Computed values

With PBEsol, we obtain for orthorhombic HfSnO4 (Pmn2_1, #31) (remark: without LO-TO splitting) a highest Γ-point phonon frequency of 670 cm⁻¹.

Calculations on rhombohedral MnPbO3 (R-3, #148) with HSE06 (remark: doubtful: it relaxed to a cell whose proportions differ from the given one's by over 8%; without LO-TO splitting) yield a highest Γ-point phonon frequency of 710 cm⁻¹.

Calculations on monoclinic AlNbO4 (aluminum orthoniobate) (P2/c, #13) with r2SCAN+D3(BJ) (remark: without LO-TO splitting) yield a highest Γ-point phonon frequency of 854 cm⁻¹.

Calculations on tetragonal InAl2PAs2 (I-4m2, #119) with PBEsol (remark: without LO-TO splitting) yield a highest Γ-point phonon frequency of 397 cm⁻¹.

With PBEsol, we obtain for Hf2ZnN (R-3m) (remark: without LO-TO splitting) a highest Γ-point phonon frequency of 545 cm⁻¹.

With SevenNet-0 (machine-learned potential), we obtain for tetragonal CoNi2Ga3 (P4/mmm, #123) (under 8 GPa) (remark: without LO-TO splitting) a highest Γ-point phonon frequency of 244 cm⁻¹.

Calculations on cristobalite-type aluminium orthophosphate (I-4, #82) with PBEsol (remark: without LO-TO splitting) yield a highest Γ-point phonon frequency of 1093 cm⁻¹.

Calculations on monoclinic ordered Hf0.75Zr0.25O2 (P2/m, #10) with PBEsol (remark: without LO-TO splitting) yield a highest Γ-point phonon frequency of 783 cm⁻¹.